Relaxed structures from a DFT study of these cases:
- a Ge dangling bond (backed by two Ge and one O) with added O near the interface of GeO2 on Ge(001)
- a Ge dangling bond (backed by two Ge and one O) near the interface of GeO2 on Ge(001)

They can include metastable forms and reference structures, such as a clean host or a free molecule. Learned potentials proposed many of the starting structures, and made any amorphous part.

A periodic cell (Ge124H5O64, charge +1), relaxed in r2SCAN:
193
Lattice="11.3532 0 0 0 11.3532 0 0.4811 -0.3806 28.5721" pbc="T T T"
O 4.963 4.838 0.127
H 4.306 9.298 0.059
O 5.757 0.499 0.596
O 3.139 2.824 0.824
O 8.563 8.228 0.785
H 11.097 5.411 0.956
Ge 7.158 1.324 1.343
Ge 2.006 7.417 1.285
Ge 9.743 9.471 1.318
Ge 1.964 1.637 1.451
Ge 4.251 4.024 1.528
Ge 10.153 4.359 1.54
Ge 3.836 9.17 1.49
Ge 7.431 7.117 1.651
Ge 0.178 8.4 2.658
Ge 3.043 11.183 2.727
Ge 8.587 11.184 2.669
Ge 0.17 2.759 2.754
Ge 5.89 2.786 2.841
Ge 2.927 5.637 2.762
Ge 5.719 8.367 2.853
Ge 8.728 5.616 3.03
Ge 10.056 1.28 4.091
Ge 4.472 1.268 4.181
Ge 1.535 4.208 4.204
Ge 1.504 9.889 4.152
Ge 7.169 9.867 4.186
Ge 7.245 4.182 4.312
Ge 4.382 6.924 4.278
Ge 10.2 7.066 4.276
Ge 3.011 2.75 5.546
Ge 0.103 -0.074 5.592
Ge 8.701 2.717 5.603
Ge 2.95 8.446 5.579
Ge 8.667 8.482 5.582
Ge 5.848 -0.074 5.675
Ge 0.192 5.609 5.692
Ge 5.808 5.57 5.71
Ge 1.56 1.36 6.973
Ge 10.094 4.172 7.037
Ge 7.26 7.056 7.017
Ge 4.386 9.847 7.02
Ge 7.28 1.347 7.065
Ge 4.39 4.138 7.071
Ge 1.596 7.044 7.079
Ge 10.055 9.885 7.052
Ge 2.974 -0.056 8.4
Ge 0.181 2.772 8.441
Ge 8.67 5.628 8.416
Ge 5.835 8.461 8.444
Ge 8.677 -0.049 8.502
Ge 5.85 2.761 8.47
Ge 3.011 5.615 8.48
Ge 11.491 8.459 8.456
Ge 4.397 1.34 9.841
Ge 7.27 4.233 9.848
Ge 1.575 9.894 9.842
Ge 10.121 1.382 9.891
Ge 1.579 4.196 9.88
Ge 4.448 7.039 9.888
Ge 10.061 7.039 9.871
Ge 7.228 9.89 9.892
Ge 11.541 -0.054 11.289
Ge 5.794 -0.039 11.295
Ge 3.03 2.778 11.276
Ge 8.717 2.864 11.263
Ge 5.867 5.617 11.302
Ge 11.489 5.617 11.268
Ge 3.018 8.503 11.255
Ge 8.646 8.469 11.303
Ge 7.233 1.472 12.599
Ge 1.589 7.053 12.608
Ge 1.61 1.373 12.7
Ge 4.467 4.174 12.712
Ge 7.231 7.055 12.749
Ge 10.103 9.895 12.692
Ge 10.112 4.244 12.769
Ge 4.378 9.918 12.752
Ge 8.649 0.081 13.961
Ge 2.982 5.617 13.999
Ge 11.584 2.784 14.13
Ge 11.55 8.422 14.07
Ge 3.015 0.028 14.213
Ge 5.916 2.808 14.188
Ge 8.698 5.707 14.189
Ge 5.772 8.477 14.159
Ge 7.281 9.98 15.347
Ge 10.053 1.428 15.481
Ge 1.688 4.211 15.511
Ge 4.338 6.939 15.523
Ge 1.404 10.003 15.504
Ge 7.328 4.284 15.641
Ge 10.17 7.1 15.615
Ge 4.532 1.358 15.653
Ge 9.119 9.082 16.615
Ge 10.868 10.888 16.73
O 3.075 7.387 16.765
Ge 3.382 3.114 16.927
Ge 9.052 3.107 16.916
Ge 11.47 5.437 16.904
Ge 5.975 -0.141 16.963
Ge 5.682 5.524 16.957
Ge 2.556 8.947 17.396
O 10.28 4.257 17.492
O 4.561 4.287 17.572
H 6.848 0.688 17.908
O 8.287 9 18.201
O 1.075 5.984 18.343
O 6.304 6.571 18.259
O 11.379 -0.092 18.424
O 8.562 2.296 18.419
O 2.611 2.45 18.372
Ge 4.543 9.903 18.492
O 1.109 8.712 19.02
O 10.089 7.024 19.21
O 3.792 -0.122 19.37
Ge 0.448 7.055 19.549
O 6.762 4.035 19.628
Ge 9.003 8.335 19.639
O 5.147 8.76 19.699
Ge 6.133 7.328 19.835
Ge 11.542 10.166 19.757
Ge 8.235 3.107 19.932
Ge 2.608 3.022 20.019
O 1.091 3.834 20.27
O 3.839 4.214 20.281
O 9.605 4.081 20.401
O 10.057 9.507 20.4
O 7.679 7.747 20.566
Ge 5.479 4.466 20.767
Ge 3.861 0.343 21.047
O 5.511 6.193 21.012
O 2.748 1.691 21.147
O 0.989 10.932 21.073
O 7.953 1.951 21.199
O 0.859 7.017 21.232
Ge 11.041 3.587 21.27
O 5.5 0.837 21.375
O 10.883 1.944 21.781
O 3.51 10.289 21.989
Ge 6.509 1.998 22.187
O 5.845 3.619 22.248
Ge 11.652 0.515 22.416
O 11.13 4.705 22.59
O 5.658 8.408 22.59
Ge 11.682 6.338 22.789
O 10.384 10.892 23.075
Ge 4.452 9.528 23.243
O 10.322 7.235 23.462
O 1.507 0.791 23.635
O 3.357 2.894 23.683
O 7.612 6.298 23.71
O 6.954 1.61 23.806
Ge 6.073 7.148 23.773
O 1.7 6.266 23.857
O 4.618 6.144 23.97
O 3.224 8.661 24.135
H 3.856 3.572 24.156
O 5.108 10.845 24.181
O 8.027 10.405 24.436
Ge 2.08 2.139 24.598
Ge 9.151 6.559 24.61
Ge 3.152 6.968 24.555
Ge 6.66 0.115 24.656
Ge 9.691 10.972 24.688
O 0.755 3.252 24.822
O 9.939 5.115 25.203
O 6.048 8.235 25.162
H 9.778 0.982 25.347
O 10.431 9.682 25.59
Ge 11.191 4.171 25.988
O 8.716 7.555 25.99
O 2.765 1.477 26.057
O 6.565 0.609 26.328
O 3.053 6.737 26.282
Ge 7.088 7.962 26.526
O 1.683 10.127 26.48
O 10.357 2.913 26.878
Ge 11.507 9.387 26.905
O 11.751 7.659 26.956
Ge 2.661 0.079 27.085
O 0.929 4.998 27.089
O 6.37 6.552 27.251
Ge 1.704 6.564 27.415
O 4.235 10.718 27.364
O 6.932 9.393 27.515
Ge 5.968 10.88 27.552
O 8.076 4.301 27.683
Ge 9.305 3.177 28.263
Ge 6.921 5.391 28.447
O 10.808 9.904 28.427
O 1.815 0.553 28.538
O 8.56 1.606 28.558

A periodic cell (Ge124H5O64, charge +1), relaxed in r2SCAN:
193
Lattice="11.3532 0 0 0 11.3532 0 0.4811 -0.3806 28.5721" pbc="T T T"
O 8.007 1.967 0.023
O 4.894 4.818 0.11
H 4.251 9.296 0.056
O 5.679 0.515 0.606
O 3.077 2.81 0.804
O 8.487 8.193 0.774
H 11.013 5.403 0.917
Ge 1.963 7.399 1.271
Ge 9.667 9.45 1.272
Ge 7.084 1.311 1.38
Ge 1.919 1.611 1.438
Ge 4.186 4.007 1.517
Ge 3.787 9.16 1.487
Ge 10.09 4.36 1.557
Ge 7.368 7.091 1.67
Ge 0.119 8.396 2.621
Ge 0.118 2.743 2.735
Ge 2.995 11.173 2.732
Ge 8.532 11.161 2.657
Ge 2.871 5.624 2.755
Ge 5.822 2.787 2.851
Ge 5.661 8.355 2.856
Ge 8.677 5.614 3.053
Ge 9.997 1.271 4.075
Ge 1.441 9.881 4.136
Ge 4.413 1.266 4.187
Ge 1.477 4.196 4.191
Ge 7.116 9.855 4.181
Ge 7.184 4.179 4.318
Ge 4.319 6.916 4.276
Ge 10.152 7.077 4.269
Ge 2.95 2.748 5.545
Ge 8.643 2.709 5.595
Ge 2.888 8.444 5.57
Ge 8.614 8.481 5.58
Ge 11.398 11.276 5.579
Ge 0.139 5.608 5.676
Ge 5.748 5.572 5.71
Ge 5.798 11.275 5.666
Ge 1.497 1.36 6.965
Ge 10.034 4.176 7.02
Ge 7.203 7.059 7.012
Ge 4.33 9.85 7.006
Ge 9.998 9.888 7.045
Ge 7.221 1.345 7.061
Ge 4.327 4.141 7.065
Ge 1.536 7.044 7.069
Ge 2.921 -0.05 8.386
Ge 11.473 2.781 8.427
Ge 8.613 5.63 8.404
Ge 5.78 8.469 8.434
Ge 11.43 8.459 8.446
Ge 8.621 -0.046 8.495
Ge 5.788 2.765 8.459
Ge 2.953 5.625 8.471
Ge 4.331 1.355 9.834
Ge 7.21 4.237 9.832
Ge 1.524 9.894 9.82
Ge 10.063 1.39 9.877
Ge 1.514 4.213 9.865
Ge 4.393 7.05 9.875
Ge 9.995 7.045 9.864
Ge 7.171 9.896 9.887
Ge 8.652 2.868 11.246
Ge 2.964 8.511 11.243
Ge 5.734 -0.025 11.278
Ge 11.497 -0.046 11.256
Ge 2.959 2.804 11.263
Ge 5.812 5.628 11.283
Ge 11.427 5.63 11.261
Ge 8.588 8.477 11.304
Ge 7.167 1.484 12.59
Ge 1.525 7.073 12.599
Ge 1.547 1.388 12.676
Ge 4.4 4.207 12.694
Ge 10.038 4.253 12.75
Ge 7.16 7.061 12.747
Ge 4.315 9.945 12.733
Ge 10.071 9.909 12.663
Ge 8.608 0.083 13.916
Ge 2.919 5.645 13.996
Ge 11.487 2.771 14.102
Ge 5.69 8.494 14.142
Ge 11.528 8.474 14.068
Ge 2.951 0.061 14.189
Ge 5.833 2.831 14.163
Ge 8.642 5.714 14.182
Ge 7.266 9.961 15.281
Ge 1.642 4.163 15.45
Ge 9.977 1.402 15.483
Ge 4.205 7.024 15.544
Ge 1.415 10.036 15.522
Ge 4.493 1.36 15.639
Ge 7.222 4.305 15.616
Ge 10.143 7.118 15.571
Ge 9.099 9.085 16.578
Ge 10.837 10.883 16.737
Ge 11.413 5.398 16.793
O 2.997 7.437 16.832
Ge 6.013 -0.123 16.879
Ge 3.313 3.109 16.924
Ge 8.924 3.086 16.881
Ge 5.585 5.593 16.897
O 10.131 4.291 17.349
O 4.447 4.356 17.477
Ge 2.5 9.034 17.464
H 6.903 0.745 17.775
O 6.239 6.569 18.236
O 8.292 8.998 18.175
O 2.489 2.601 18.425
O 0.782 5.672 18.426
Ge 4.575 9.972 18.396
O 11.182 -0.141 18.473
O 8.635 2.434 18.537
O 1.292 8.791 18.796
O 9.618 6.659 19.062
O 4.173 0.079 19.315
Ge 8.96 8.212 19.573
O 5.121 8.818 19.634
Ge 11.627 9.967 19.631
Ge 11.001 5.856 19.712
Ge 6.063 7.373 19.788
O 7.288 4.523 19.908
Ge 8.575 3.353 19.997
O 4.511 3.681 20.039
Ge 2.926 2.983 20.065
O 10.252 4.186 20.299
O 10.217 9.159 20.309
O 7.591 7.807 20.551
O 1.642 3.992 20.742
Ge 5.768 4.557 20.836
O 5.345 6.236 20.936
Ge 4.232 0.411 21.017
O 1.05 10.71 21.008
O 11.661 6.61 21.134
O 2.977 1.628 21.168
O 5.855 0.977 21.39
O 8.338 2.34 21.39
Ge 11.515 3.488 21.504
O 11.171 1.827 21.553
O 3.797 10.336 21.886
Ge 0.41 0.336 22.308
Ge 6.802 2.154 22.264
O 6.07 3.75 22.358
O 5.776 8.389 22.646
O 11.167 4.5 22.855
Ge 11.592 6.218 22.857
O 10.366 10.915 22.977
Ge 4.589 9.561 23.224
O 1.56 0.66 23.573
O 1.772 6.365 23.642
O 10.292 7.12 23.594
O 3.26 2.902 23.741
O 7.187 1.645 23.865
O 7.602 6.236 23.855
Ge 6.104 7.158 23.877
O 4.626 6.189 24.012
O 3.298 8.744 24.084
O 5.234 10.907 24.133
H 3.726 3.551 24.282
Ge 3.148 7.05 24.501
O 8.111 10.394 24.476
Ge 2.05 1.989 24.609
Ge 9.792 10.931 24.642
Ge 6.774 0.143 24.674
Ge 9.134 6.475 24.764
O 0.643 2.982 24.901
O 6.096 8.278 25.236
H 9.943 0.911 25.348
O 9.913 5.015 25.319
O 10.585 9.6 25.44
O 2.77 1.297 26.025
Ge 11.182 4.034 26.041
O 8.738 7.532 26.107
O 2.97 6.806 26.215
O 6.61 0.604 26.349
Ge 7.105 7.964 26.62
O 1.731 9.913 26.597
Ge 11.478 9.271 26.884
O 10.334 2.836 26.984
O 1.023 4.894 26.998
O 11.649 7.533 26.982
Ge 2.667 -0.064 27.103
O 6.339 6.55 27.283
O 4.273 10.634 27.3
Ge 1.678 6.506 27.388
O 6.974 9.403 27.594
Ge 5.983 10.874 27.56
O 8.013 4.272 27.687
Ge 9.229 3.156 28.313
O 10.677 9.845 28.333
O 1.814 0.469 28.53
Ge 6.864 5.36 28.469

A periodic cell (Ge124H5O64, charge +1), relaxed in r2SCAN:
193
Lattice="11.3532 0 0 0 11.3532 0 0.4811 -0.3806 28.5721" pbc="T T T"
O 4.967 4.841 0.119
H 4.326 9.279 0.062
O 5.74 0.499 0.593
O 3.152 2.821 0.81
O 8.576 8.214 0.778
H 11.09 5.388 0.928
Ge 7.149 1.309 1.347
Ge 2.01 7.422 1.286
Ge 9.75 9.462 1.317
Ge 1.978 1.629 1.425
Ge 4.26 4.021 1.521
Ge 3.851 9.163 1.492
Ge 10.157 4.348 1.554
Ge 7.443 7.109 1.653
Ge 0.187 2.743 2.747
Ge 0.186 8.399 2.663
Ge 3.054 11.179 2.717
Ge 8.592 11.174 2.666
Ge 5.896 2.784 2.84
Ge 2.935 5.632 2.755
Ge 5.732 8.357 2.858
Ge 8.741 5.613 3.039
Ge 10.07 1.268 4.087
Ge 4.483 1.262 4.178
Ge 1.551 4.195 4.198
Ge 1.521 9.885 4.152
Ge 7.186 9.854 4.191
Ge 7.259 4.172 4.314
Ge 4.394 6.912 4.278
Ge 10.218 7.059 4.282
Ge 3.027 2.742 5.547
Ge 8.719 2.707 5.604
Ge 2.969 8.439 5.581
Ge 8.688 8.472 5.589
Ge 0.12 11.271 5.594
Ge 0.213 5.596 5.69
Ge 5.823 5.561 5.713
Ge 5.864 11.272 5.671
Ge 1.58 1.353 6.976
Ge 10.117 4.16 7.038
Ge 7.283 7.042 7.02
Ge 4.411 9.839 7.022
Ge 7.299 1.336 7.066
Ge 4.409 4.127 7.074
Ge 1.617 7.032 7.077
Ge 10.078 9.872 7.056
Ge 2.999 -0.062 8.4
Ge 0.204 2.763 8.446
Ge 8.694 5.613 8.42
Ge 5.868 8.456 8.446
Ge 8.7 -0.061 8.503
Ge 5.87 2.75 8.474
Ge 3.035 5.609 8.481
Ge 0.161 8.443 8.46
Ge 1.605 9.88 9.836
Ge 4.421 1.329 9.851
Ge 10.146 1.364 9.893
Ge 1.605 4.191 9.883
Ge 7.299 4.213 9.852
Ge 4.483 7.032 9.883
Ge 10.08 7.026 9.879
Ge 7.259 9.88 9.906
Ge 3.064 8.504 11.247
Ge 0.216 -0.076 11.284
Ge 5.822 -0.051 11.309
Ge 3.055 2.774 11.281
Ge 8.733 2.829 11.271
Ge 5.908 5.615 11.296
Ge 11.512 5.605 11.273
Ge 8.681 8.463 11.324
Ge 7.264 1.436 12.638
Ge 1.625 7.061 12.58
Ge 1.639 1.349 12.689
Ge 4.515 4.172 12.7
Ge 10.15 9.883 12.716
Ge 10.128 4.213 12.76
Ge 7.252 7.053 12.766
Ge 4.413 9.911 12.774
Ge 8.676 0.032 14.01
Ge 3.027 5.631 13.951
Ge 11.576 2.723 14.11
Ge 0.296 8.442 14.079
Ge 3.037 0.028 14.221
Ge 5.946 2.808 14.203
Ge 8.73 5.686 14.177
Ge 5.793 8.466 14.201
Ge 1.731 4.175 15.385
Ge 7.325 9.929 15.427
Ge 10.077 1.38 15.533
Ge 4.312 6.942 15.545
Ge 10.248 7.075 15.547
Ge 1.51 9.995 15.569
Ge 4.564 1.354 15.667
Ge 7.358 4.287 15.657
Ge 9.212 8.991 16.63
Ge 11.54 5.378 16.789
O 3.076 7.36 16.8
Ge 10.916 10.83 16.767
Ge 3.376 3.143 16.885
Ge 9.082 3.101 16.938
Ge 5.673 5.518 16.944
Ge 6.029 -0.11 16.986
O 10.38 4.201 17.471
Ge 2.601 8.933 17.489
O 4.549 4.284 17.599
H 6.932 0.761 17.862
O 1.228 5.795 18.237
O 6.302 6.603 18.209
O 8.566 8.636 18.249
O 2.408 2.636 18.31
O 11.25 -0.215 18.505
O 8.561 2.365 18.48
Ge 4.605 9.937 18.477
O 1.402 8.73 18.867
O 3.751 -0.087 19.313
O 10.179 6.451 19.35
O 6.633 4.051 19.626
Ge 9.266 7.93 19.677
O 5.431 8.919 19.686
Ge 0.363 9.924 19.678
Ge 0.445 5.941 19.759
Ge 6.239 7.374 19.785
Ge 2.476 3.138 19.956
Ge 8.095 3.122 19.97
O 0.857 4.049 20.274
O 3.667 4.327 20.343
O 10.368 9.063 20.406
O 9.448 4.072 20.588
O 7.823 7.514 20.552
Ge 5.358 4.57 20.747
O 5.409 6.297 20.903
Ge 3.71 0.414 20.974
O 2.522 1.75 21.017
O 1.041 10.802 21.03
O 5.277 1.079 21.323
O 7.796 1.988 21.252
O 0.921 6.686 21.258
Ge 10.863 3.501 21.412
O 10.915 1.815 21.61
O 3.516 10.331 21.929
Ge 6.334 2.117 22.22
Ge 11.671 0.387 22.326
O 5.744 3.771 22.252
O 5.694 8.437 22.59
O 11.132 4.553 22.748
Ge 11.728 6.203 22.887
O 10.377 10.83 23.02
Ge 4.446 9.549 23.18
O 10.377 7.153 23.488
O 1.488 0.757 23.559
O 3.292 2.869 23.599
O 7.64 6.321 23.732
O 6.768 1.707 23.835
Ge 6.11 7.196 23.794
O 1.755 6.173 23.934
O 4.664 6.179 23.993
O 3.209 8.65 24.04
H 3.792 3.554 24.06
O 5.079 10.852 24.15
O 8.004 10.508 24.355
Ge 6.609 0.162 24.64
Ge 2.064 2.079 24.558
Ge 9.175 6.535 24.648
Ge 3.189 6.985 24.57
Ge 9.684 11.005 24.63
O 0.736 3.161 24.871
H 9.819 1.037 25.232
O 6.096 8.281 25.18
O 9.948 5.085 25.253
O 10.373 9.732 25.599
O 2.823 1.403 25.971
Ge 11.215 4.14 26.027
O 8.752 7.557 26.01
O 6.548 0.598 26.326
O 3.083 6.824 26.304
O 1.662 10.123 26.442
Ge 7.122 7.966 26.549
O 10.383 2.897 26.931
O 11.743 7.657 26.894
Ge 11.485 9.388 26.878
Ge 2.674 0.046 27.053
O 0.992 5.002 27.056
O 6.397 6.545 27.24
O 4.239 10.667 27.342
Ge 1.71 6.593 27.405
O 6.968 9.396 27.538
Ge 5.968 10.862 27.554
O 8.082 4.286 27.687
Ge 9.299 3.162 28.292
Ge 6.932 5.385 28.449
O 10.828 9.884 28.423
O 1.837 0.565 28.494
O 8.549 1.589 28.557

A periodic cell (Ge124H5O64, charge +1), relaxed in r2SCAN:
193
Lattice="11.3532 0 0 0 11.3532 0 0.4811 -0.3806 28.5721" pbc="T T T"
H 4.331 9.308 0.03
O 10.728 10.212 0.075
O 4.985 4.926 0.157
O 5.793 0.493 0.544
O 3.181 2.858 0.844
O 8.643 8.266 0.786
H 11.153 5.409 0.986
Ge 1.985 7.449 1.234
Ge 7.18 1.322 1.287
Ge 1.978 1.674 1.42
Ge 9.828 9.47 1.394
Ge 4.285 4.069 1.531
Ge 10.18 4.361 1.519
Ge 3.845 9.178 1.456
Ge 7.483 7.15 1.609
Ge 2.921 5.676 2.746
Ge 0.216 8.374 2.736
Ge 3.052 11.19 2.691
Ge 8.607 11.204 2.666
Ge 0.187 2.77 2.758
Ge 5.921 2.787 2.818
Ge 5.744 8.382 2.822
Ge 8.751 5.622 3.008
Ge 4.488 1.27 4.146
Ge 10.079 1.286 4.088
Ge 1.553 4.222 4.194
Ge 1.542 9.901 4.16
Ge 7.189 9.872 4.167
Ge 7.27 4.185 4.29
Ge 4.407 6.941 4.253
Ge 10.216 7.036 4.3
Ge 3.032 2.752 5.544
Ge 0.126 -0.071 5.6
Ge 8.723 2.722 5.607
Ge 2.987 8.456 5.591
Ge 8.68 8.477 5.591
Ge 5.861 -0.074 5.668
Ge 0.213 5.595 5.725
Ge 5.823 5.571 5.697
Ge 1.579 1.364 6.976
Ge 7.271 7.048 7.018
Ge 4.412 9.854 7.03
Ge 10.076 9.881 7.046
Ge 7.293 1.346 7.054
Ge 4.41 4.141 7.063
Ge 10.109 4.159 7.053
Ge 1.626 7.047 7.077
Ge 2.991 -0.052 8.427
Ge 8.682 5.621 8.44
Ge 8.694 -0.055 8.51
Ge 0.196 2.761 8.47
Ge 5.865 2.76 8.482
Ge 3.03 5.608 8.5
Ge 0.165 8.46 8.47
Ge 5.85 8.451 8.466
Ge 4.411 1.35 9.858
Ge 10.135 1.364 9.906
Ge 1.589 4.193 9.895
Ge 7.271 4.226 9.867
Ge 4.456 7.036 9.907
Ge 10.099 7.026 9.868
Ge 1.591 9.894 9.863
Ge 7.252 9.876 9.893
Ge 0.201 -0.062 11.34
Ge 5.807 -0.055 11.307
Ge 3.027 2.781 11.322
Ge 8.727 2.852 11.292
Ge 5.866 5.611 11.349
Ge 11.515 5.615 11.319
Ge 3.017 8.485 11.305
Ge 8.69 8.452 11.308
Ge 7.243 1.445 12.601
Ge 1.63 1.361 12.747
Ge 7.29 7.039 12.736
Ge 1.586 7.058 12.686
Ge 10.131 9.851 12.718
Ge 4.423 4.203 12.764
Ge 10.128 4.226 12.794
Ge 4.399 9.905 12.762
Ge 8.662 0.035 13.968
Ge 5.841 8.452 14.137
Ge 0.248 2.792 14.206
Ge 5.878 2.775 14.173
Ge 2.98 5.664 14.162
Ge 8.729 5.692 14.242
Ge 11.553 8.415 14.192
Ge 3.002 -0.023 14.267
Ge 7.288 9.968 15.358
Ge 10.114 1.304 15.457
Ge 7.266 4.249 15.568
Ge 1.625 4.254 15.648
Ge 4.331 7.146 15.563
Ge 1.546 9.884 15.646
Ge 4.543 1.318 15.651
Ge 10.166 7.056 15.737
Ge 9.106 9.079 16.693
Ge 8.932 2.94 16.82
Ge 3.386 3.095 16.944
Ge 5.656 5.566 16.904
Ge 10.943 10.818 16.853
Ge 5.942 -0.211 16.993
Ge 2.887 8.454 17.133
Ge 11.366 5.362 17.205
O 10.101 4.135 17.317
O 4.521 4.343 17.515
H 6.816 0.653 17.897
O 1.907 7.213 17.905
O 6.405 6.505 18.205
O 8.197 9.167 18.232
O 8.445 2.16 18.326
O 2.722 2.358 18.391
Ge 4.538 9.713 18.428
O 11.133 0.044 18.514
O 0.425 5.573 18.888
O 10.317 7.636 18.87
Ge 0.696 7.335 19.338
O 3.764 11.035 19.304
O 1.149 9.12 19.38
O 6.665 3.89 19.505
Ge 9.059 8.554 19.646
O 5.31 8.707 19.666
Ge 8.159 2.995 19.836
Ge 6.276 7.259 19.796
Ge 11.425 10.366 19.928
Ge 2.631 2.914 20.05
O 3.725 4.269 20.244
O 0.975 3.295 20.303
O 9.53 3.956 20.303
O 7.848 7.629 20.485
O 9.865 9.803 20.561
Ge 5.415 4.391 20.662
O 5.624 6.104 20.948
Ge 3.918 0.161 20.97
O 0.824 0.015 21.122
O 7.903 1.817 21.082
O 0.88 7.169 21.119
O 3.086 1.667 21.17
Ge 10.925 3.547 21.285
O 5.59 0.487 21.382
O 3.415 10.197 21.977
Ge 6.46 1.838 22.062
O 5.749 3.439 22.084
O 10.613 2.125 22.255
O 11.08 4.836 22.416
O 5.598 8.366 22.535
Ge 11.559 0.699 22.604
Ge 11.686 6.45 22.597
Ge 4.396 9.476 23.221
O 10.324 7.295 23.377
O 10.551 10.863 23.375
O 7.585 6.283 23.621
O 1.555 1.002 23.664
O 6.884 1.57 23.718
O 3.404 3.103 23.664
Ge 6.032 7.1 23.697
O 1.642 6.285 23.758
O 4.582 6.086 23.905
H 3.912 3.798 24.099
O 3.215 8.618 24.18
O 5.04 10.779 24.197
O 7.979 10.406 24.431
Ge 9.141 6.59 24.473
Ge 3.102 6.906 24.479
Ge 6.588 0.1 24.596
Ge 2.157 2.34 24.596
Ge 9.575 -0.257 24.808
O 0.862 3.484 24.848
O 9.848 5.128 25.132
O 6 8.177 25.097
H 9.499 1.182 25.272
O 8.721 7.62 25.846
Ge 11.139 4.278 25.942
O 2.879 1.666 26.049
O 10.134 10.032 26.079
O 3.005 6.584 26.208
O 6.504 0.633 26.268
O 1.604 10.399 26.34
Ge 7.101 7.984 26.417
O 0.49 7.852 26.734
O 10.371 2.956 26.819
Ge 11.544 9.562 26.941
Ge 2.673 0.242 27.017
O 0.69 5.175 27.163
O 6.44 6.567 27.198
Ge 1.642 6.657 27.322
O 6.875 9.393 27.435
O 4.185 10.788 27.409
Ge 5.938 10.896 27.492
O 8.073 4.269 27.695
Ge 9.348 3.178 28.223
Ge 6.965 5.429 28.409
O 1.813 0.702 28.478
O 8.632 1.591 28.537
